Computed values

When C on B's site in h-BN (P63/mmc) (at the measured lattice, charge -1) is calculated with r2SCAN meta-GGA (remark: such values missed their lab check), the average change in nitrogen 1s binding energy from its perfect-crystal value for 3 atoms 1.5 Å from the defect center (initial-state approximation) is -0.78 eV, the average change in nitrogen 1s binding energy from its perfect-crystal value for 3 atoms 2.9 Å from the defect center (initial-state approximation) is -0.97 eV and the ΔEB(N 1s) w.r.t. perfect bulk (initial-state approx., 1 atom, 3.1 Å from defect center) is -0.98 eV.